Calculated properties

The reaction Mo(CO)6 → Mo(CO)5* + CO at a full inhibitor layer of HCOOH (bound by HCOOH + OH* → CHO2* + H2O; 4.1 per nm²), less one molecule per cell, on amorphous SiO2 with 4.1 OH per nm² (1.45 nm² cell, gas at 10 Pa) was studied in transition-state theory on rev-vdW-DF2//r2SCAN+rVV10 (remark: not checked against measurements; one patch of a glass that a learned potential made; the slab has a lower form; with estimated vibrations), where its log10 of the net turnover frequency in s⁻¹ at 150 °C, neglecting competing reactions equals -14.1, its log10 of the net turnover frequency in s⁻¹ at 250 °C, neglecting competing reactions equals -11.3 and its log10 of the net turnover frequency in s⁻¹ at 350 °C, neglecting competing reactions equals -9.4.

Within transition-state theory on rev-vdW-DF2//r2SCAN+rVV10, the reaction Mo(CO)6 → Mo(CO)5* + CO at a full inhibitor layer of iodoethane (bound by EtI + H* → C2H5* + HI; 4.5 per nm²) on a-Al$_{2}$O$_{3}$ slab with 7.2 surface OH per nm² (at a gas pressure of 10 Pa, in a 1.11 nm² simulation cell) (remark: not checked against measurements; no saddle was found; one patch of a glass that a learned potential made; the products lie above the transition state; the slab has a lower form; with estimated vibrations) is found to have a log10 of the net turnover frequency in s⁻¹ at 150 °C, neglecting competing reactions of -21.6, a log10 of the net turnover frequency in s⁻¹ at 250 °C, neglecting competing reactions of -17.5 and a log10 of the net turnover frequency in s⁻¹ at 350 °C, neglecting competing reactions of -14.6.

The reaction O-H* + Hf(NO3)4 → O-Hf(NO3)3* + HNO3 on amorphous MoO3 with 4.1 OH per nm² (a model of molybdenum's native oxide) (1.46 nm² cell, gas at 10 Pa) was studied in transition-state theory on rev-vdW-DF2//r2SCAN+rVV10 (remark: this method missed its lab check on sticking probabilities; a structure isn't fully relaxed; one patch of a glass that a learned potential made), where its log10 of the net turnover frequency in s⁻¹ at 150 °C, neglecting competing reactions equals 4.0, its log10 of the net turnover frequency in s⁻¹ at 250 °C, neglecting competing reactions equals 3.5, its log10 of the net turnover frequency in s⁻¹ at 350 °C, neglecting competing reactions equals 2.8 and its log10 of the net turnover frequency in s⁻¹ at 450 °C, neglecting competing reactions equals 2.2.

The reaction HfCp(NMe2)3 → Hf(C5H5)(NMe2)2* + NMe2* (HfCp(NMe2)3 = (cyclopentadienyl)tris(dimethylamido)hafnium) at a full inhibitor layer of methanethiol (bound by MeSH → CH3S* + ½ H2; 6.3 per nm²) on clean ruthenium (0001) surface (at a gas pressure of 10 Pa, in a 1.57 nm² simulation cell) was studied in transition-state theory on optB88-vdW//r2SCAN+rVV10 (remark: not checked against measurements; from a constrained structure, not a true saddle; the final products' energy is unknown; with estimated vibrations), where its log10 of the net turnover frequency in s⁻¹ at 150 °C, neglecting competing reactions equals -44.0, its log10 of the net turnover frequency in s⁻¹ at 250 °C, neglecting competing reactions equals -37.0 and its log10 of the net turnover frequency in s⁻¹ at 350 °C, neglecting competing reactions equals -32.1.

Within transition-state theory on optB88-vdW//r2SCAN+rVV10, the reaction MoCl5 → MoCl4* + Cl* at a full inhibitor layer of trimethoxy(propyl)silane (bound by Si(nPr)(OMe)3 → SiC5H13O2* + CH3O*; 1.3 per nm²), less one molecule per cell, on bare C54-phase TiSi$_{2}$(001) (at a gas pressure of 10 Pa, in a 1.57 nm² simulation cell) (remark: not checked against measurements; from a constrained structure, not a true saddle; the product can fall back, so it assumes a further step that takes 1 s; the slab has a lower form; with estimated vibrations) is found to have a log10 of the net turnover frequency in s⁻¹ at 250 °C, neglecting competing reactions of 3.1, a log10 of the net turnover frequency in s⁻¹ at 400 °C, neglecting competing reactions of 2.9 and a log10 of the net turnover frequency in s⁻¹ at 550 °C, neglecting competing reactions of 2.7.

Within transition-state theory on r2SCAN+rVV10, the reaction O-H* + Ru(tmm)(CO)3 → O-Ru(CO)3(tmm·H)* (Ru(tmm)(CO)3 = tricarbonyl(trimethylenemethane)ruthenium) at a full inhibitor layer of bis(dimethylamino)dimethylsilane (bound by SiMe2(NMe2)2 + H* → SiC4H12N* + C2H7N; 2.3 per nm²) on hydroxylated monoclinic ZrO$_{2}$($\bar{1}$11) with 4.5 bridging OH nm⁻² (at a gas pressure of 10 Pa, in a 1.33 nm² simulation cell) (remark: not checked against measurements; from a constrained structure, not a true saddle; other bonds change too; the final products' energy is unknown; the reference layer relaxed to a lower form; with estimated vibrations) is found to have a log10 of the net turnover frequency in s⁻¹ at 150 °C, neglecting competing reactions of -47.7, a log10 of the net turnover frequency in s⁻¹ at 250 °C, neglecting competing reactions of -38.7 and a log10 of the net turnover frequency in s⁻¹ at 350 °C, neglecting competing reactions of -32.5.

The reaction Ru(EtCp)2 → Ru(EtCp)* + EtCp* (Ru(EtCp)2 = bis(ethylcyclopentadienyl)ruthenium) at a full inhibitor layer of acetic acid (bound by AcOH → C2H3O* + O* + ½ H2; 3.9 per nm²) on clean molybdenum (110) surface (at a gas pressure of 10 Pa, in a 1.54 nm² simulation cell) was studied in transition-state theory on r2SCAN+rVV10 (remark: not checked against measurements; a product has no bond to the surface, and might desorb; from a constrained structure, not a true saddle; its electronic state is in doubt; the product can fall back, so it assumes a further step that takes 1 s; the top may be a constrained point on the way into the layer; with estimated vibrations), where its log10 of the net turnover frequency in s⁻¹ at 150 °C, neglecting competing reactions equals -18.4, its log10 of the net turnover frequency in s⁻¹ at 250 °C, neglecting competing reactions equals -15.2 and its log10 of the net turnover frequency in s⁻¹ at 350 °C, neglecting competing reactions equals -14.3.

Within transition-state theory on optB88-vdW//r2SCAN+rVV10, the reaction RuO4 → RuO3* + O* at a full inhibitor layer of butylamine (bound by BuNH2 → C4H10N* + ½ H2; 6.1 per nm²) on clean copper (111) surface (at a gas pressure of 10 Pa, in a 1.48 nm² simulation cell) (remark: not checked against measurements; from a constrained structure, not a true saddle; the adsorbed precursor is ionized, so this holds only at about one per cell; the rate leaves out the wait in a deeper state, so may be far too fast; the top may be a constrained point on the way into the layer; with estimated vibrations) is found to have a log10 of the net turnover frequency in s⁻¹ at 150 °C, neglecting competing reactions of -11.1, a log10 of the net turnover frequency in s⁻¹ at 250 °C, neglecting competing reactions of -8.9 and a log10 of the net turnover frequency in s⁻¹ at 350 °C, neglecting competing reactions of -7.3.

Within transition-state theory on HSE06-D3(BJ)//r2SCAN+rVV10, the reaction N-H* + Hf(NO3)4 → N-Hf(NO3)3* + HNO3 on AlN(0001) surface terminated by NH$_{2}$ on three quarters of the top Al and by NH$_{3}$ on the remaining quarter (at a gas pressure of 10 Pa, in a 1.00 nm² simulation cell) (remark: r2SCAN+rVV10 missed its lab check on sticking probabilities; a higher saddle may lie on the way; an upper limit; the adsorbed molecule has a nearly broken bond; the polar slab has an unscreened field) is found to have a log10 of the net turnover frequency in s⁻¹ at 150 °C, neglecting competing reactions of -17.6, a log10 of the net turnover frequency in s⁻¹ at 250 °C, neglecting competing reactions of -14.7, a log10 of the net turnover frequency in s⁻¹ at 350 °C, neglecting competing reactions of -12.7 and a log10 of the net turnover frequency in s⁻¹ at 450 °C, neglecting competing reactions of -11.3.

Within transition-state theory on rev-vdW-DF2//r2SCAN+rVV10, the reaction O-H* + HfCp(NMe2)3 → O-Hf(C5H5)(NMe2)2* + HNMe2 (HfCp(NMe2)3 = (cyclopentadienyl)tris(dimethylamido)hafnium) at a full inhibitor layer of butanoic acid (bound by nPrCOOH + OH* → C4H7O2* + H2O; 5.0 per nm²) on a-HfO$_{2}$ slab with 6.7 surface OH per nm² (at a gas pressure of 10 Pa, in a 1.19 nm² simulation cell) (remark: not checked against measurements; from a constrained structure, not a true saddle; one patch of a glass that a learned potential made; the final products' energy is unknown; with estimated vibrations) is found to have a log10 of the net turnover frequency in s⁻¹ at 150 °C, neglecting competing reactions of -107.0, a log10 of the net turnover frequency in s⁻¹ at 250 °C, neglecting competing reactions of -88.0 and a log10 of the net turnover frequency in s⁻¹ at 350 °C, neglecting competing reactions of -75.0.

Within transition-state theory on ωB97M-V//r2SCAN+rVV10, the reaction O-H* + TiCl4 → O-TiCl3* + HCl at a full inhibitor layer of acetic acid (bound by AcOH + OH* → C2H3O2* + H2O; 4.1 per nm²), less one molecule per cell, on a-TiO$_{2}$ slab with 4.1 surface OH per nm² (at a gas pressure of 10 Pa, in a 1.46 nm² simulation cell) (remark: not checked against measurements; one patch of a glass that a learned potential made; with estimated vibrations) is found to have a log10 of the net turnover frequency in s⁻¹ at 150 °C, neglecting competing reactions of 4.0, a log10 of the net turnover frequency in s⁻¹ at 250 °C, neglecting competing reactions of 3.3 and a log10 of the net turnover frequency in s⁻¹ at 350 °C, neglecting competing reactions of 2.7.

The reaction [C2H5O]* + Mo(NtBu)2(NMe2)2 → NMe2* + [C2H5O]Mo(NtBu)2(NMe2) (Mo(NtBu)2(NMe2)2 = bis(tert-butylimido)bis(dimethylamido)molybdenum) at a full inhibitor layer of ethanol (bound by EtOH → C2H5O* + ½ H2; 6.7 per nm²), less one molecule per cell, on clean tungsten (110) surface (at a gas pressure of 10 Pa, in a 1.48 nm² simulation cell) was studied in transition-state theory on r2SCAN+rVV10 (remark: not checked against measurements; a higher saddle may lie on the way; an inhibitor lifts off the surface, over an unknown barrier; an unconfirmed saddle; the reference layer relaxed to a lower form; the separated products may be too high; with estimated vibrations), where its log10 of the net turnover frequency in s⁻¹ at 150 °C, neglecting competing reactions equals -33.4, its log10 of the net turnover frequency in s⁻¹ at 250 °C, neglecting competing reactions equals -28.3 and its log10 of the net turnover frequency in s⁻¹ at 350 °C, neglecting competing reactions equals -24.8.

Within transition-state theory on optB88-vdW//r2SCAN+rVV10, the reaction N-H* + Hf(MeCp)2Me(OMe) → N-Hf(MeCp)2(OMe)* + CH4 (Hf(MeCp)2Me(OMe) = methoxo(methyl)bis(methylcyclopentadienyl)hafnium) at a full inhibitor layer of acetic acid (bound by AcOH + NH2* → C2H3O2* + NH3; 4.3 per nm²), less one molecule per cell, on amorphous Si$_{3}$N$_{4}$ surface with 4.3 NH$_{2}$ nm⁻² and 4.3 NH nm⁻² (at a gas pressure of 10 Pa, in a 1.16 nm² simulation cell) (remark: not checked against measurements; a spectator ligand has slipped on or left its metal; its edge-sharing tetrahedra may be unusually reactive; one patch of a glass that a learned potential made; the slab has a lower form; with estimated vibrations) is found to have a log10 of the net turnover frequency in s⁻¹ at 150 °C, neglecting competing reactions of -14.7, a log10 of the net turnover frequency in s⁻¹ at 250 °C, neglecting competing reactions of -12.6 and a log10 of the net turnover frequency in s⁻¹ at 350 °C, neglecting competing reactions of -11.3.

Within transition-state theory on r2SCAN+rVV10, the reaction BuSH → SBu* + H* (by S-H scission, opening one of the surface's Si-Si bonds; BuSH = butanethiol) on Si(100)-(2×1), with one Cl on each dimer atom (1.18 nm² cell, gas at 10 Pa) (remark: this method missed its lab check on sticking probabilities; the product can fall back, so it assumes a further step that takes 1 s; with estimated vibrations) is found to have a log10 of the net turnover frequency in s⁻¹ at 150 °C, neglecting competing reactions of -15.9, a log10 of the net turnover frequency in s⁻¹ at 250 °C, neglecting competing reactions of -15.3, a log10 of the net turnover frequency in s⁻¹ at 350 °C, neglecting competing reactions of -15.2 and a log10 of the net turnover frequency in s⁻¹ at 450 °C, neglecting competing reactions of -15.1.

The reaction pyridine → C5H5N(H)* (in which the surface's O-H bond parts, with what it took from the surface in brackets) on a-Ta$_{2}$O$_{5}$ slab with 4.7 surface OH per nm² (at a gas pressure of 10 Pa, in a 1.27 nm² simulation cell) was studied in transition-state theory on rev-vdW-DF2//r2SCAN+rVV10 (remark: this method missed its lab check on sticking probabilities; from a constrained structure, not a true saddle; one patch of a glass that a learned potential made; the product can fall back, so it assumes a further step that takes 1 s; the product isn't quite the equation's; the slab has a lower form; with estimated vibrations), where its log10 of the net turnover frequency in s⁻¹ at 150 °C, neglecting competing reactions equals -2.3, its log10 of the net turnover frequency in s⁻¹ at 250 °C, neglecting competing reactions equals -3.2, its log10 of the net turnover frequency in s⁻¹ at 350 °C, neglecting competing reactions equals -4.8 and its log10 of the net turnover frequency in s⁻¹ at 450 °C, neglecting competing reactions equals -6.0.

Within transition-state theory on HSE06-D3(BJ)//r2SCAN+rVV10, the reaction O-H* + Ru(EtCp)(NC4H4) → O-Ru(NC4H4)* + EtCpH (Ru(EtCp)(NC4H4) = (ethylcyclopentadienyl)(pyrrolyl)ruthenium) on Cu$_{2}$O(100) with a bridging OH density of 5.6 nm⁻², as a model of the native oxide on Cu (at a gas pressure of 10 Pa, in a 1.43 nm² simulation cell) (remark: r2SCAN+rVV10 missed its lab check on sticking probabilities; a lower path may exist; with estimated vibrations) is found to have a log10 of the net turnover frequency in s⁻¹ at 150 °C, neglecting competing reactions of -15.8, a log10 of the net turnover frequency in s⁻¹ at 250 °C, neglecting competing reactions of -12.5, a log10 of the net turnover frequency in s⁻¹ at 350 °C, neglecting competing reactions of -10.7 and a log10 of the net turnover frequency in s⁻¹ at 450 °C, neglecting competing reactions of -9.4.

Within transition-state theory on r2SCAN+rVV10, the reaction MoO2Cl2 → MoO2Cl* + Cl* at a full inhibitor layer of bis(dimethylamino)dimethylsilane (bound by SiMe2(NMe2)2 → SiC4H12N* + C2H6N*; 1.1 per nm²), less one molecule per cell, on bare TiN(100) surface (at a gas pressure of 10 Pa, in a 1.78 nm² simulation cell) (remark: not checked against measurements; its electronic state is in doubt; the product can fall back, so it assumes a further step that takes 1 s; with estimated vibrations) is found to have a log10 of the net turnover frequency in s⁻¹ at 250 °C, neglecting competing reactions of -5.2, a log10 of the net turnover frequency in s⁻¹ at 400 °C, neglecting competing reactions of -3.8 and a log10 of the net turnover frequency in s⁻¹ at 550 °C, neglecting competing reactions of -2.9.

Within transition-state theory on ωB97M-V//r2SCAN+rVV10, the reaction Ge-H* + SiHCl3 → Ge-Cl* + SiH2Cl2 on hydrogen-passivated Si$_{0.5}$Ge$_{0.5}$(100)-(2×1) surface with a single H on every dimer atom (at a gas pressure of 10 Pa, in a 1.22 nm² simulation cell) (remark: r2SCAN+rVV10 missed its lab check on sticking probabilities; one random arrangement of the alloy) is found to have a log10 of the net turnover frequency in s⁻¹ at 150 °C, neglecting competing reactions of -14.4, a log10 of the net turnover frequency in s⁻¹ at 250 °C, neglecting competing reactions of -11.6, a log10 of the net turnover frequency in s⁻¹ at 350 °C, neglecting competing reactions of -9.6 and a log10 of the net turnover frequency in s⁻¹ at 450 °C, neglecting competing reactions of -8.2.

Within transition-state theory on optB88-vdW//r2SCAN+rVV10, the reaction O-H* + MoF6 → O-MoF5* + HF on disordered RuO$_{2}$ on Ru(0001) with an OH density of 3.8 nm⁻² (ruthenium native-oxide model) (at a gas pressure of 10 Pa, in a 1.57 nm² simulation cell) (remark: r2SCAN+rVV10 missed its lab check on sticking probabilities; a higher saddle may lie on the way; a structure isn't fully relaxed; its electronic state is in doubt; one patch of a glass that a learned potential made; the reference surface relaxed to a lower form) is found to have a log10 of the net turnover frequency in s⁻¹ at 150 °C, neglecting competing reactions of 4.2, a log10 of the net turnover frequency in s⁻¹ at 250 °C, neglecting competing reactions of 4.2, a log10 of the net turnover frequency in s⁻¹ at 350 °C, neglecting competing reactions of 4.2 and a log10 of the net turnover frequency in s⁻¹ at 450 °C, neglecting competing reactions of 4.1.